Formula & Symmetry & Method & ρλ product along the least favorable axis [×10⁻¹⁶ Ω m²] \\
\hline
YCo2RhB2 & Cmmm & r²SCAN & 42.3 \\